Relaxed structures from a DFT study of an N vacancy near the interface of pseudomorphic Al0.25Ga0.75N on GaN(0001)

They can include metastable forms and reference structures, such as a clean host or a free molecule. Learned potentials proposed many of the starting structures, and made any amorphous part.

A reaction's end (Al20Ga140H2N159, charge +1), relaxed in r2SCAN:
321
Lattice="12.7344 0 0 0 11.0283 0 0 0 25.7721" pbc="T T T"
N 0 1.839 0.726
N 3.185 1.838 0.678
N 6.367 1.84 0.716
N 9.549 1.838 0.68
N 1.59 4.594 0.723
N 4.777 4.594 0.718
N 7.955 4.595 0.721
N 11.142 4.595 0.726
N 0 7.353 0.68
N 3.184 7.354 0.718
N 6.366 7.352 0.67
N 9.548 7.355 0.723
N 1.593 10.107 0.723
N 4.773 10.108 0.716
N 7.96 10.109 0.716
N 11.14 10.107 0.723
Ga 1.598 0.921 1.349
Ga 4.771 0.921 1.346
Ga 7.962 0.922 1.347
Ga 3.184 3.671 1.348
Ga 9.548 3.671 1.35
Ga 1.587 6.436 1.349
Ga 4.78 6.436 1.345
Ga 7.951 6.437 1.347
Ga 11.146 6.438 1.35
Ga 6.366 9.184 1.343
Ga 11.136 0.921 1.35
Ga 0 3.676 1.361
Ga 6.365 3.676 1.358
Ga 0 9.184 1.352
Ga 3.185 9.189 1.358
Ga 9.548 9.191 1.36
N 1.593 0.92 3.302
N 4.772 0.919 3.299
N 7.959 0.92 3.299
N 11.139 0.92 3.302
N 3.182 3.674 3.301
N 6.365 3.676 3.306
N 9.549 3.674 3.302
N 12.733 3.676 3.309
N 1.589 6.434 3.301
N 4.776 6.434 3.298
N 7.955 6.434 3.3
N 11.143 6.434 3.302
N 3.183 9.19 3.307
N 6.366 9.188 3.296
N 9.549 9.19 3.308
N 12.733 9.188 3.303
Ga -0.001 1.837 3.937
Ga 3.183 1.838 3.94
Ga 6.365 1.837 3.935
Ga 9.549 1.838 3.94
Ga 1.591 4.595 3.937
Ga 4.773 4.596 3.935
Ga 7.957 4.595 3.936
Ga 11.14 4.595 3.937
Ga -0.001 7.351 3.941
Ga 3.183 7.351 3.936
Ga 6.365 7.353 3.938
Ga 9.549 7.351 3.936
Ga 1.591 10.11 3.937
Ga 4.776 10.109 3.934
Ga 7.955 10.109 3.935
Ga 11.141 10.11 3.937
N 3.182 1.838 5.894
N 6.365 1.837 5.888
N 9.549 1.838 5.894
N 12.733 1.838 5.892
N 1.59 4.594 5.892
N 4.773 4.595 5.89
N 7.957 4.595 5.89
N 11.141 4.594 5.892
N 3.182 7.351 5.89
N 6.365 7.352 5.89
N 9.549 7.351 5.891
N 12.733 7.35 5.894
N 1.591 10.109 5.891
N 4.775 10.108 5.888
N 7.956 10.109 5.888
N 11.14 10.109 5.891
Ga 1.59 0.918 6.524
Ga 4.775 0.917 6.522
Ga 7.955 0.918 6.521
Ga 11.142 0.918 6.524
Ga 3.182 3.677 6.524
Ga 6.364 3.675 6.522
Ga 9.548 3.677 6.524
Ga 12.732 3.676 6.525
Ga 1.591 6.431 6.524
Ga 4.774 6.433 6.523
Ga 7.955 6.433 6.521
Ga 11.139 6.432 6.524
Ga 3.183 9.189 6.521
Ga 6.365 9.19 6.524
Ga 9.547 9.19 6.521
Ga 12.733 9.19 6.52
N 1.589 0.918 8.482
N 4.775 0.917 8.477
N 7.954 0.917 8.476
N 11.142 0.918 8.481
N 3.18 3.677 8.481
N 6.363 3.674 8.479
N 9.548 3.677 8.481
N 12.732 3.675 8.486
N 1.591 6.43 8.481
N 4.774 6.432 8.478
N 7.954 6.433 8.476
N 11.139 6.432 8.482
N 3.184 9.188 8.479
N 6.364 9.189 8.479
N 9.546 9.191 8.478
N 12.732 9.19 8.474
Ga 3.186 1.837 9.103
Ga 6.365 1.836 9.111
Ga 9.545 1.836 9.101
Ga 12.732 1.837 9.113
Ga 1.59 4.594 9.114
Ga 4.773 4.596 9.11
Ga 7.953 4.597 9.107
Ga 11.139 4.595 9.113
Ga -0.001 7.353 9.101
Ga 3.184 7.35 9.109
Ga 6.364 7.352 9.11
Ga 9.543 7.352 9.105
Ga 1.59 10.105 9.105
Ga 4.775 10.109 9.112
Ga 7.954 10.11 9.111
Ga 11.141 10.106 9.105
N -0.001 1.834 11.081
N 3.189 1.837 11.057
N 6.365 1.836 11.07
N 9.543 1.834 11.055
N 1.589 4.593 11.082
N 4.771 4.597 11.068
N 7.951 4.599 11.064
N 11.137 4.596 11.082
N 3.184 7.348 11.068
N 0.001 7.356 11.056
N 6.363 7.352 11.067
N 9.54 7.353 11.062
N 1.591 10.102 11.062
N 4.776 10.109 11.071
N 7.952 10.111 11.07
N 11.141 10.103 11.063
Ga 1.606 0.909 11.679
Ga 4.776 0.917 11.704
Ga 7.955 0.918 11.704
Ga 11.127 0.911 11.682
Ga 3.189 3.669 11.693
Ga 6.362 3.675 11.693
Ga 9.533 3.668 11.683
Ga 12.731 3.675 11.698
Ga 1.589 6.441 11.692
Ga 4.775 6.433 11.706
Ga 7.951 6.434 11.702
Ga 11.138 6.451 11.679
Ga -0.001 9.19 11.698
Ga 3.185 9.187 11.692
Ga 6.364 9.187 11.706
Ga 9.544 9.191 11.689
N 1.646 0.917 13.637
N 11.094 0.922 13.643
N 9.525 3.635 13.644
N 6.359 3.674 13.645
N 11.165 6.482 13.637
N 3.187 9.183 13.643
N 9.542 9.194 13.641
N 4.748 0.933 13.668
N 7.987 0.938 13.669
N 3.189 3.634 13.659
N 12.725 3.672 13.695
N 4.803 6.447 13.671
N 1.559 6.46 13.658
N 7.923 6.45 13.668
N 0 9.158 13.664
N 6.365 9.153 13.67
Ga 0.007 1.766 14.188
Ga 1.626 4.615 14.229
Ga 11.081 4.637 14.187
Al 3.19 1.831 14.263
Ga 6.366 1.837 14.284
Al 9.547 1.837 14.261
Ga 4.776 4.593 14.287
Ga 7.942 4.596 14.278
Ga 3.186 7.352 14.286
Al 6.362 7.353 14.271
Ga 9.537 7.363 14.277
Al 12.731 7.358 14.26
Ga 1.599 10.096 14.276
Ga 4.776 10.107 14.283
Ga 7.953 10.112 14.283
Ga 11.135 10.099 14.274
N 0.024 1.808 16.143
N 11.125 4.63 16.142
N 3.185 1.834 16.161
N 9.565 1.848 16.165
N 6.37 1.874 16.244
N 1.548 4.569 16.224
N 4.79 4.571 16.247
N 7.916 4.581 16.242
N 3.171 7.373 16.246
N 6.359 7.352 16.168
N 9.542 7.397 16.24
N 12.731 7.351 16.16
N 1.627 10.082 16.238
N 4.741 10.087 16.243
N 7.989 10.098 16.243
N 11.112 10.087 16.239
Al 12.687 3.65 16.331
Ga 1.612 0.909 16.828
Ga 4.773 0.918 16.846
Ga 7.97 0.929 16.845
Ga 11.149 0.91 16.83
Al 6.356 3.675 16.845
Ga 9.539 3.688 16.829
Ga 4.775 6.432 16.849
Ga 7.945 6.443 16.845
Ga 11.141 6.453 16.826
Ga 0.003 9.181 16.842
Al 3.184 9.178 16.843
Ga 6.366 9.185 16.847
Al 9.547 9.197 16.84
Ga 3.171 3.657 16.857
Ga 1.57 6.429 16.856
H 11.569 3.011 17.663
H 12.107 3.317 18.153
N 6.365 3.68 18.738
N 3.182 9.176 18.736
N 9.562 9.205 18.734
N 1.631 0.94 18.794
N 4.745 0.938 18.804
N 8.015 0.954 18.804
N 11.16 0.97 18.808
N 3.146 3.638 18.809
N 9.594 3.667 18.808
N 1.538 6.412 18.809
N 4.805 6.45 18.805
N 7.927 6.459 18.803
N 11.179 6.455 18.794
N 0.004 9.149 18.802
N 6.372 9.157 18.804
Al 3.192 1.841 19.416
Ga 6.374 1.846 19.413
Al 9.573 1.852 19.418
Ga 1.472 4.521 19.44
Ga 4.76 4.593 19.415
Ga 7.947 4.602 19.417
Ga 3.173 7.333 19.415
Al 0.007 7.35 19.416
Al 6.362 7.355 19.412
Ga 9.539 7.377 19.415
Ga 1.605 10.088 19.416
Ga 4.77 10.102 19.413
Ga 7.967 10.117 19.413
Ga 11.149 10.109 19.418
Ga 0.058 1.785 19.523
Ga 11.109 4.673 19.525
N 3.184 1.836 21.302
N 9.559 1.843 21.303
N 6.367 7.352 21.298
N 12.732 7.354 21.303
N 0.007 1.865 21.432
N 6.37 1.877 21.367
N 1.558 4.575 21.403
N 4.805 4.574 21.368
N 7.927 4.577 21.369
N 11.167 4.588 21.431
N 3.18 7.386 21.368
N 9.552 7.393 21.368
N 1.627 10.091 21.369
N 4.742 10.089 21.367
N 7.993 10.094 21.367
N 11.112 10.094 21.371
Ga 1.625 0.91 22.012
Ga 4.774 0.921 21.979
Ga 7.965 0.924 21.979
Ga 11.122 0.915 22.007
Al 0.007 3.681 22.012
Ga 3.185 3.668 21.987
Al 6.363 3.676 21.978
Ga 9.532 3.662 22.007
Ga 1.586 6.438 21.988
Ga 4.78 6.436 21.979
Ga 7.949 6.44 21.982
Ga 11.149 6.466 22.013
Ga 0.003 9.185 21.986
Al 3.187 9.185 21.979
Ga 6.367 9.183 21.977
Al 9.548 9.194 21.981
N 4.742 0.939 23.931
N 7.995 0.941 23.931
N 11.105 0.938 23.949
N 3.184 3.634 23.939
N 9.547 3.635 23.948
N 6.367 3.677 23.867
N 12.731 3.675 23.892
N 1.555 6.455 23.94
N 4.809 6.453 23.931
N 7.924 6.454 23.933
N 0 9.151 23.936
N 3.183 9.189 23.868
N 6.368 9.15 23.93
N 9.551 9.191 23.869
N 1.631 0.936 23.951
N 11.176 6.46 23.951
Ga 6.367 1.843 24.54
Ga 1.59 4.594 24.548
Ga 4.779 4.593 24.542
Ga 7.949 4.595 24.547
Ga 3.185 7.356 24.542
Al 6.365 7.353 24.547
Ga 9.545 7.361 24.549
Ga 4.772 10.107 24.539
Ga 7.961 10.108 24.54
Ga 11.137 10.103 24.55
Ga 0.001 1.841 24.553
Al 3.189 1.839 24.558
Al 9.547 1.837 24.561
Ga 11.144 4.595 24.553
Al 0.003 7.355 24.56
Ga 1.599 10.102 24.55

A reaction's end (Al20Ga140H2N159, charge +1), relaxed in r2SCAN:
321
Lattice="12.7344 0 0 0 11.0283 0 0 0 25.7721" pbc="T T T"
N 0.006 1.836 0.716
N 3.192 1.831 0.681
N 6.374 1.835 0.716
N 9.556 1.836 0.669
N 1.596 4.588 0.716
N 4.785 4.59 0.721
N 7.966 4.589 0.711
N 11.151 4.589 0.713
N 0.002 7.346 0.67
N 3.19 7.349 0.721
N 6.374 7.347 0.67
N 9.558 7.348 0.71
N 1.598 10.1 0.722
N 4.78 10.103 0.717
N 7.967 10.104 0.714
N 11.146 10.103 0.719
Ga 1.602 0.916 1.348
Ga 4.778 0.916 1.349
Ga 7.97 0.918 1.344
Ga 11.142 0.918 1.344
Ga 3.19 3.666 1.348
Ga 9.557 3.667 1.345
Ga 1.591 6.431 1.345
Ga 4.788 6.432 1.348
Ga 7.96 6.431 1.342
Ga 11.152 6.431 1.346
Ga 0.004 9.178 1.349
Ga 6.373 9.18 1.344
Ga 0.006 3.671 1.358
Ga 6.376 3.671 1.357
Ga 3.19 9.185 1.361
Ga 9.555 9.184 1.355
N 1.595 0.918 3.299
N 4.776 0.917 3.3
N 7.963 0.918 3.296
N 11.142 0.918 3.296
N 0.001 3.674 3.305
N 3.185 3.672 3.299
N 6.37 3.674 3.305
N 9.553 3.672 3.297
N 1.591 6.432 3.298
N 4.779 6.432 3.299
N 7.959 6.432 3.295
N 11.145 6.431 3.297
N 0.001 9.185 3.3
N 3.185 9.188 3.308
N 6.369 9.186 3.297
N 9.552 9.187 3.303
Ga 0.001 1.835 3.937
Ga 3.185 1.836 3.94
Ga 6.369 1.835 3.936
Ga 9.552 1.836 3.938
Ga 1.594 4.593 3.937
Ga 4.776 4.593 3.936
Ga 7.961 4.594 3.935
Ga 11.143 4.593 3.937
Ga 0.001 7.349 3.94
Ga 3.184 7.349 3.937
Ga 9.552 7.349 3.935
Ga 6.369 7.35 3.938
Ga 1.592 10.107 3.938
Ga 4.778 10.107 3.938
Ga 7.959 10.107 3.935
Ga 11.144 10.108 3.935
N 3.181 1.838 5.893
N 6.364 1.838 5.89
N 9.548 1.838 5.891
N 12.732 1.838 5.891
N 1.589 4.595 5.891
N 4.772 4.595 5.89
N 7.956 4.596 5.889
N 11.14 4.596 5.891
N 3.18 7.352 5.891
N 6.364 7.353 5.89
N 9.548 7.352 5.889
N 12.732 7.352 5.893
N 1.589 10.11 5.891
N 4.773 10.11 5.891
N 7.956 10.11 5.888
N 11.14 10.11 5.889
Ga 1.588 0.919 6.527
Ga 4.772 0.919 6.526
Ga 7.955 0.919 6.523
Ga 11.14 0.919 6.524
Ga 3.18 3.677 6.526
Ga 6.363 3.676 6.524
Ga 9.547 3.677 6.524
Ga 12.731 3.676 6.526
Ga 1.589 6.433 6.526
Ga 4.772 6.433 6.525
Ga 7.955 6.434 6.523
Ga 11.139 6.434 6.525
Ga 3.18 9.191 6.526
Ga 6.364 9.191 6.525
Ga 9.547 9.192 6.523
Ga 12.731 9.192 6.525
N 1.585 0.922 8.483
N 4.767 0.921 8.481
N 7.95 0.922 8.478
N 11.137 0.922 8.48
N 3.175 3.679 8.482
N 6.357 3.678 8.481
N 9.543 3.679 8.48
N 12.727 3.679 8.485
N 1.586 6.435 8.481
N 4.767 6.436 8.48
N 7.95 6.437 8.476
N 11.135 6.437 8.481
N 3.176 9.193 8.484
N 6.359 9.194 8.48
N 9.544 9.196 8.48
N 12.728 9.195 8.48
Ga 3.176 1.841 9.114
Ga 6.359 1.839 9.113
Ga 9.543 1.839 9.106
Ga 12.727 1.84 9.115
Ga 1.585 4.599 9.115
Ga 4.766 4.599 9.113
Ga 7.949 4.6 9.107
Ga 11.133 4.599 9.112
Ga 3.176 7.354 9.114
Ga 6.358 7.356 9.11
Ga 9.541 7.357 9.107
Ga 12.729 7.357 9.108
Ga 1.584 10.113 9.116
Ga 4.769 10.113 9.115
Ga 7.95 10.113 9.112
Ga 11.137 10.113 9.113
N 3.173 1.843 11.072
N 6.355 1.84 11.071
N 9.54 1.838 11.061
N 12.724 1.841 11.077
N 1.582 4.601 11.077
N 4.758 4.601 11.073
N 7.943 4.604 11.064
N 11.127 4.603 11.075
N 3.172 7.354 11.074
N 6.354 7.358 11.065
N 9.535 7.36 11.064
N 12.728 7.361 11.063
N 1.58 10.117 11.076
N 4.766 10.115 11.074
N 7.945 10.116 11.07
N 11.136 10.117 11.072
Ga 1.584 0.925 11.708
Ga 4.764 0.924 11.707
Ga 7.948 0.924 11.703
Ga 11.129 0.925 11.703
Ga 3.172 3.679 11.707
Ga 6.352 3.68 11.69
Ga 9.528 3.675 11.685
Ga 12.722 3.682 11.693
Ga 1.579 6.441 11.704
Ga 4.765 6.439 11.705
Ga 7.944 6.441 11.698
Ga 11.131 6.452 11.686
Ga 3.174 9.194 11.697
Ga 6.356 9.194 11.705
Ga 9.539 9.2 11.691
Ga 12.724 9.196 11.706
N 9.515 3.64 13.643
N 6.345 3.68 13.641
N 11.155 6.482 13.645
N 3.171 9.194 13.65
N 9.538 9.208 13.643
N 1.609 0.944 13.678
N 4.73 0.941 13.672
N 7.976 0.944 13.667
N 11.101 0.946 13.673
N 3.165 3.645 13.676
N 12.711 3.688 13.659
N 1.546 6.456 13.673
N 4.791 6.457 13.67
N 7.912 6.461 13.662
N 6.355 9.161 13.668
N 12.723 9.164 13.672
Ga 11.086 4.627 14.204
Al 3.174 1.842 14.273
Ga 6.354 1.843 14.278
Al 9.535 1.845 14.262
Ga 12.721 1.84 14.271
Ga 1.581 4.605 14.269
Ga 4.761 4.602 14.279
Ga 7.933 4.605 14.266
Ga 3.171 7.356 14.284
Al 6.352 7.36 14.266
Ga 9.529 7.371 14.268
Al 12.72 7.362 14.264
Ga 1.582 10.112 14.283
Ga 4.764 10.113 14.282
Ga 7.944 10.119 14.279
Ga 11.131 10.117 14.283
N 11.081 4.632 16.141
N 3.176 1.839 16.172
N 9.546 1.847 16.164
N 6.358 1.878 16.239
N 4.784 4.58 16.239
N 7.896 4.591 16.226
N 3.163 7.38 16.248
N 6.349 7.359 16.163
N 9.524 7.416 16.229
N 12.724 7.356 16.166
N 1.614 10.097 16.244
N 4.733 10.09 16.243
N 7.978 10.104 16.239
N 11.109 10.11 16.249
N 12.724 1.905 16.269
N 1.526 4.572 16.266
Al 12.63 3.737 16.635
Ga 1.599 0.924 16.846
Ga 4.768 0.918 16.844
Ga 7.957 0.93 16.841
Ga 11.131 0.939 16.849
Ga 3.175 3.664 16.844
Al 6.349 3.679 16.831
Ga 9.508 3.682 16.811
Ga 1.568 6.433 16.849
Ga 4.771 6.437 16.843
Ga 7.936 6.448 16.833
Ga 11.115 6.47 16.812
Al 3.177 9.185 16.838
Ga 6.36 9.188 16.842
Al 9.539 9.212 16.834
Ga 12.729 9.189 16.845
H 12.125 4.055 18.276
N 6.378 3.666 18.724
N 3.196 9.151 18.732
N 9.555 9.221 18.728
N 1.683 0.872 18.803
N 4.766 0.919 18.804
N 8.014 0.943 18.8
N 11.165 0.982 18.817
N 3.254 3.613 18.801
N 9.507 3.64 18.776
N 1.539 6.38 18.818
N 4.813 6.441 18.804
N 7.922 6.46 18.795
N 11.143 6.502 18.778
N 0.009 9.136 18.806
N 6.376 9.151 18.801
H 0.713 3.253 19.283
Al 3.221 1.811 19.419
Ga 6.385 1.838 19.409
Al 9.565 1.848 19.411
Ga 4.827 4.587 19.416
Ga 7.93 4.601 19.406
Ga 11.007 4.679 19.362
Ga 3.194 7.335 19.418
Al 12.727 7.335 19.413
Al 6.367 7.355 19.408
Ga 9.525 7.397 19.406
Ga 1.625 10.05 19.419
Ga 4.779 10.09 19.412
Ga 7.964 10.117 19.412
Ga 11.149 10.102 19.414
Ga 0.099 1.684 19.515
Ga 1.763 4.581 19.514
N 3.197 1.827 21.305
N 9.567 1.831 21.295
N 11.213 4.556 21.293
N 0.012 7.342 21.297
N 6.375 7.346 21.296
N 0.018 1.834 21.424
N 6.381 1.87 21.365
N 1.6 4.577 21.422
N 4.829 4.567 21.372
N 7.943 4.572 21.361
N 3.193 7.377 21.37
N 9.56 7.383 21.36
N 1.638 10.072 21.374
N 4.751 10.08 21.368
N 8.001 10.085 21.366
N 11.119 10.082 21.366
Ga 1.636 0.893 22.014
Ga 4.789 0.91 21.981
Ga 7.976 0.917 21.978
Ga 11.132 0.903 22.001
Ga 3.226 3.646 22.013
Al 0.025 3.659 21.972
Al 6.387 3.667 21.982
Ga 9.566 3.658 21.964
Ga 1.597 6.446 22.003
Ga 4.796 6.428 21.984
Ga 7.959 6.433 21.976
Ga 11.162 6.43 21.965
Ga 0.008 9.174 21.983
Al 3.199 9.177 21.985
Ga 6.378 9.175 21.978
Al 9.557 9.183 21.978
N 4.753 0.931 23.932
N 8.005 0.934 23.929
N 11.114 0.929 23.942
N 9.568 3.632 23.914
N 0.007 3.67 23.858
N 6.38 3.669 23.869
N 1.566 6.449 23.944
N 4.819 6.446 23.933
N 7.933 6.447 23.926
N 11.186 6.44 23.914
N 0.007 9.142 23.932
N 6.377 9.143 23.93
N 3.194 9.181 23.872
N 9.56 9.183 23.865
N 1.643 0.927 23.951
N 3.2 3.625 23.951
Ga 0.009 1.835 24.541
Ga 6.379 1.836 24.541
Al 9.558 1.834 24.548
Ga 1.597 4.585 24.542
Ga 4.796 4.588 24.549
Ga 7.968 4.588 24.535
Ga 11.158 4.585 24.54
Al 0.005 7.345 24.55
Al 6.377 7.347 24.548
Ga 9.559 7.349 24.534
Ga 3.196 7.35 24.549
Ga 4.782 10.099 24.542
Ga 7.972 10.101 24.538
Ga 11.145 10.096 24.546
Al 3.2 1.827 24.564
Ga 1.605 10.092 24.55

A reaction's end (Al20Ga140H2N159, charge +1), relaxed in r2SCAN:
321
Lattice="12.7344 0 0 0 11.0283 0 0 0 25.7721" pbc="T T T"
N -0.001 1.839 0.723
N 3.183 1.836 0.678
N 6.366 1.84 0.717
N 9.549 1.836 0.678
N 1.59 4.595 0.727
N 4.777 4.595 0.722
N 7.955 4.595 0.723
N 11.142 4.595 0.726
N 3.184 7.354 0.721
N 6.366 7.352 0.671
N 9.549 7.354 0.721
N 12.733 7.353 0.681
N 1.592 10.107 0.719
N 4.773 10.108 0.716
N 7.96 10.108 0.715
N 11.14 10.107 0.72
Ga 1.596 0.921 1.349
Ga 4.77 0.92 1.346
Ga 7.962 0.92 1.346
Ga 11.136 0.921 1.349
Ga 3.184 3.669 1.349
Ga 9.548 3.669 1.349
Ga 4.781 6.437 1.348
Ga 7.951 6.437 1.348
Ga 6.366 9.184 1.343
Ga 12.733 9.185 1.349
Ga -0.001 3.675 1.361
Ga 6.366 3.675 1.36
Ga 1.586 6.437 1.35
Ga 11.145 6.437 1.35
Ga 3.183 9.191 1.358
Ga 9.549 9.191 1.358
N 1.592 0.92 3.301
N 4.772 0.92 3.299
N 7.96 0.92 3.299
N 11.139 0.92 3.301
N -0.001 3.676 3.309
N 3.182 3.674 3.301
N 6.366 3.676 3.308
N 9.549 3.674 3.301
N 1.589 6.435 3.302
N 4.776 6.435 3.3
N 7.956 6.435 3.3
N 11.143 6.435 3.302
N 3.182 9.191 3.306
N 6.366 9.188 3.296
N 9.549 9.191 3.306
N 12.733 9.189 3.302
Ga -0.001 1.837 3.937
Ga 3.183 1.838 3.94
Ga 6.366 1.837 3.935
Ga 9.549 1.838 3.94
Ga 1.591 4.596 3.937
Ga 4.773 4.596 3.936
Ga 7.959 4.596 3.936
Ga 11.14 4.596 3.937
Ga 3.183 7.352 3.936
Ga 6.366 7.354 3.938
Ga 9.549 7.352 3.936
Ga 12.733 7.353 3.941
Ga 1.59 10.11 3.936
Ga 4.776 10.11 3.934
Ga 7.956 10.11 3.934
Ga 11.142 10.11 3.936
N -0.001 1.839 5.892
N 3.182 1.839 5.894
N 6.366 1.838 5.888
N 9.55 1.839 5.894
N 1.591 4.596 5.893
N 4.774 4.596 5.89
N 7.959 4.596 5.89
N 11.142 4.596 5.893
N 3.183 7.353 5.891
N 6.366 7.354 5.89
N 9.55 7.353 5.891
N 12.733 7.353 5.894
N 1.591 10.111 5.891
N 4.776 10.11 5.888
N 7.957 10.11 5.888
N 11.141 10.111 5.891
Ga 1.59 0.92 6.524
Ga 4.776 0.919 6.522
Ga 7.957 0.919 6.522
Ga 11.142 0.92 6.524
Ga -0.001 3.677 6.526
Ga 3.182 3.678 6.524
Ga 6.366 3.676 6.52
Ga 9.55 3.678 6.524
Ga 1.592 6.434 6.524
Ga 4.775 6.435 6.521
Ga 7.957 6.435 6.521
Ga 11.14 6.434 6.524
Ga 3.183 9.192 6.522
Ga 6.366 9.192 6.523
Ga 9.549 9.192 6.522
Ga 12.733 9.193 6.521
N 1.588 0.921 8.482
N 4.776 0.919 8.476
N 7.956 0.919 8.476
N 11.143 0.921 8.482
N -0.001 3.678 8.487
N 3.182 3.678 8.482
N 6.366 3.676 8.477
N 9.55 3.678 8.482
N 1.592 6.434 8.482
N 4.776 6.436 8.476
N 7.956 6.436 8.476
N 11.14 6.434 8.482
N 3.183 9.193 8.48
N 6.366 9.192 8.479
N 9.548 9.193 8.48
N 12.733 9.194 8.476
Ga -0.001 1.839 9.115
Ga 3.185 1.837 9.103
Ga 6.366 1.838 9.11
Ga 9.547 1.837 9.103
Ga 1.591 4.597 9.114
Ga 4.777 4.599 9.104
Ga 7.955 4.599 9.104
Ga 11.141 4.597 9.114
Ga 3.186 7.355 9.107
Ga 6.366 7.355 9.109
Ga 9.546 7.355 9.107
Ga 12.733 7.357 9.102
Ga 1.59 10.11 9.109
Ga 4.776 10.111 9.111
Ga 7.956 10.111 9.111
Ga 11.142 10.11 9.109
N -0.001 1.84 11.083
N 3.187 1.834 11.057
N 6.366 1.838 11.068
N 9.546 1.834 11.057
N 1.593 4.598 11.082
N 4.778 4.602 11.061
N 7.954 4.602 11.061
N 11.139 4.598 11.082
N 3.189 7.356 11.064
N 6.366 7.355 11.065
N 9.544 7.356 11.064
N 12.733 7.361 11.056
N 1.589 10.11 11.069
N 4.779 10.112 11.07
N 7.954 10.112 11.07
N 11.143 10.11 11.069
Ga 1.6 0.917 11.693
Ga 4.777 0.919 11.703
Ga 7.955 0.919 11.703
Ga 11.132 0.917 11.693
Ga -0.001 3.679 11.698
Ga 3.198 3.67 11.679
Ga 6.366 3.677 11.688
Ga 9.534 3.669 11.679
Ga 4.778 6.437 11.701
Ga 7.954 6.437 11.701
Ga 1.592 6.451 11.683
Ga 11.14 6.451 11.683
Ga 3.185 9.195 11.692
Ga 6.366 9.19 11.706
Ga 9.547 9.194 11.692
Ga 12.733 9.194 11.704
N 3.21 3.63 13.637
N 9.522 3.63 13.637
N 6.366 3.675 13.64
N 1.565 6.476 13.645
N 11.167 6.476 13.645
N 3.185 9.197 13.645
N 9.546 9.197 13.645
N 1.63 0.933 13.659
N 4.746 0.935 13.667
N 7.986 0.935 13.667
N 11.102 0.933 13.659
N -0.001 3.685 13.696
N 4.806 6.452 13.667
N 7.926 6.452 13.667
N 6.366 9.155 13.67
N 12.733 9.16 13.671
Ga -0.001 1.796 14.229
Ga 1.656 4.627 14.187
Ga 11.076 4.627 14.187
Al 3.19 1.836 14.262
Ga 6.366 1.838 14.28
Al 9.542 1.836 14.262
Ga 4.785 4.597 14.276
Ga 7.947 4.597 14.276
Ga 3.191 7.364 14.278
Al 6.366 7.355 14.269
Ga 9.54 7.364 14.278
Al 12.733 7.358 14.262
Ga 1.594 10.107 14.285
Ga 4.777 10.111 14.284
Ga 7.954 10.111 14.284
Ga 11.137 10.107 14.285
N 1.626 4.593 16.142
N 11.105 4.593 16.142
N 3.182 1.838 16.161
N 9.55 1.838 16.161
N -0.001 1.886 16.224
N 6.366 1.873 16.241
N 4.81 4.579 16.239
N 7.922 4.579 16.239
N 12.733 7.341 16.166
N 3.185 7.396 16.241
N 6.366 7.354 16.166
N 9.547 7.396 16.241
N 1.617 10.103 16.247
N 4.742 10.091 16.244
N 7.99 10.092 16.244
N 11.115 10.103 16.247
Al -0.001 3.728 16.328
Ga 4.77 0.92 16.845
Ga 7.962 0.92 16.845
Ga 3.196 3.664 16.827
Al 6.366 3.674 16.839
Ga 9.536 3.664 16.827
Ga 1.602 6.437 16.83
Ga 4.784 6.439 16.844
Ga 7.949 6.439 16.844
Ga 11.13 6.437 16.83
Al 3.179 9.198 16.845
Ga 6.366 9.185 16.847
Al 9.552 9.198 16.845
Ga 12.733 9.182 16.848
Ga 1.598 0.936 16.856
Ga 11.134 0.936 16.856
H -0.001 5.016 17.662
H -0.001 4.397 18.151
N 6.366 3.67 18.733
N 3.167 9.189 18.738
N 9.565 9.189 18.738
N 4.736 0.935 18.803
N 7.996 0.935 18.803
N 1.599 0.966 18.809
N 11.133 0.966 18.809
N 3.179 3.631 18.794
N 9.555 3.631 18.794
N 1.554 6.397 18.808
N 11.178 6.397 18.808
N 4.806 6.451 18.803
N 7.928 6.451 18.803
N 12.733 9.131 18.805
N 6.366 9.151 18.804
Al 3.178 1.828 19.416
Ga 6.366 1.836 19.414
Al 9.554 1.828 19.416
Ga -0.001 1.974 19.441
Ga 4.792 4.596 19.415
Ga 7.94 4.595 19.415
Al 12.733 7.331 19.418
Ga 3.183 7.357 19.417
Al 6.366 7.354 19.412
Ga 9.549 7.357 19.417
Ga 1.58 10.118 19.416
Ga 4.766 10.101 19.413
Ga 7.966 10.101 19.413
Ga 11.152 10.117 19.416
Ga 1.665 4.578 19.525
Ga 11.067 4.578 19.525
N 3.183 1.837 21.302
N 9.55 1.837 21.302
N 6.366 7.348 21.298
N 12.733 7.346 21.303
N -0.001 1.876 21.404
N 6.366 1.873 21.368
N 1.57 4.577 21.433
N 4.806 4.573 21.368
N 7.926 4.573 21.368
N 11.163 4.577 21.433
N 3.18 7.388 21.369
N 9.552 7.388 21.369
N 1.622 10.091 21.369
N 4.741 10.087 21.367
N 7.991 10.088 21.367
N 11.11 10.091 21.369
Ga 1.598 0.919 21.988
Ga 4.769 0.917 21.98
Ga 7.963 0.917 21.98
Ga 11.134 0.919 21.988
Al -0.001 3.667 22.013
Ga 3.205 3.652 22.012
Al 6.366 3.672 21.98
Ga 9.527 3.652 22.012
Ga 4.782 6.437 21.982
Ga 7.95 6.436 21.982
Ga 1.585 6.455 22.007
Ga 11.146 6.455 22.007
Al 3.182 9.192 21.978
Ga 6.366 9.18 21.978
Al 9.55 9.192 21.978
Ga 12.733 9.185 21.981
N 1.628 0.938 23.939
N 4.74 0.938 23.932
N 7.992 0.938 23.932
N 11.104 0.938 23.939
N -0.001 3.677 23.892
N 6.366 3.676 23.869
N 1.556 6.456 23.948
N 4.809 6.452 23.933
N 7.923 6.451 23.933
N 11.176 6.456 23.948
N 6.366 9.148 23.93
N 12.733 9.149 23.933
N 3.182 9.189 23.868
N 9.549 9.189 23.868
N 3.187 3.633 23.951
N 9.545 3.633 23.951
Ga -0.001 1.838 24.549
Ga 6.366 1.841 24.541
Ga 4.783 4.594 24.549
Ga 7.949 4.594 24.549
Ga 3.186 7.36 24.547
Al 6.366 7.352 24.548
Ga 9.546 7.36 24.547
Ga 1.595 10.105 24.543
Ga 4.771 10.105 24.539
Ga 7.961 10.105 24.539
Ga 11.137 10.105 24.543
Al 3.185 1.832 24.558
Al 9.548 1.833 24.558
Ga 1.589 4.593 24.553
Ga 11.143 4.593 24.553
Al 12.733 7.356 24.562
